{"compound": "Mo GB diffusion in bcc W (along the Σ3(111)[1-10] STGB)", "method": "RPBE", "remark": "the same calculation in r2SCAN missed its lab check", "energy of Mo in the substitutional position above its ground-state configuration there [eV]": 0.00, "excess energy of the Mo_W–V_W defect complex over the most favorable Mo state there [eV]": 1.28, "energy difference between the Mo interstitial or interstitialcy and the most stable state of Mo there [eV]": 0.93}